Simulation summary

r2SCAN gives NaAl₃ (space group P6₃/mmc, #194) a calculated energy band gap of 0.0 eV.
HSE06 gives K₆LiMg₄AlSb₂As₄ (space group C222, #21) a calculated energy band gap of 1.8 eV.
HSE06 gives ZnSbAsO6 (space group P42nm) a calculated energy band gap of 2.6 eV.
HSE06 predicts that GaAs (space group Pnnm, #58) has a calculated energy band gap of 1.4 eV. In experiments on GaAs (ZnS type, F-43m), the band gap is 1.35 eV (298 K).
an optimally tuned hybrid with spin-orbit coupling predicts that Rb₃AuSe₂ (space group R3̄c, #167) has a calculated energy band gap of 4.1 eV.
r²SCAN+rVV10 predicts that CsAsSeS₅ (space group Pnma, #62) has a calculated energy band gap of 1.4 eV.
HSE06 gives Ag3BiCl6 (space group R-3) a calculated energy band gap of 3.7 eV.
HSE06+D3 gives InAlSe₃ (space group P6₁, #169) a calculated energy band gap of 2.6 eV.
r²SCAN+U gives V₄O₉ (space group C2/m, #12) a calculated energy band gap of 1.3 eV.
r²SCAN+rVV10 predicts that Ba₄TiBi₄ (space group P4̄3n, #218) has a calculated energy band gap of 1.1 eV.
HSE06 predicts that KNa₃Ba₂O₄ (space group P2₁/m, #11) has a calculated energy band gap of 4.0 eV.
HSE06 predicts that Mg3Zn5Pt4O16 (space group P2/m) has a calculated energy band gap of 2.7 eV.